DFT results

formula, space group, method, mean Bader charge on magnesium atoms [e], mean Bader charge on platinum atoms [e], mean Bader charge on boron atoms [e]
Pt₁₂MgB₄, No. 204, r2SCAN, 1.67, -0.30, 0.48